diamond cubic silicon, N_Si-O_i pair, charge 0, C1 symmetry, local vibrational mode: the 4th highest of 4 by r²SCAN → harmonic wavenumber 631 cm-1, harmonic wavenumber (¹⁸O in place of ¹⁶O at the defect's O) 627 cm-1, harmonic wavenumber (¹⁵N in place of ¹⁴N at the defect's N) 630 cm-1
alpha-cristobalite SiO2 (101) surface carrying 4.9 × 10¹⁴ single silanols/cm², band of the Si-O stretch of O bonded to Hf and Si (one mode per cell) at the reacting site after the step O-H* + Hf(OMe)4 → O-Hf(OMe)3* + MeOH, cell covering 1.6 square nanometres by GGA-PBEsol (remark: such values missed their lab check in r2SCAN+rVV10; the product may have lower forms) → harmonic wavenumber 1026 cm-1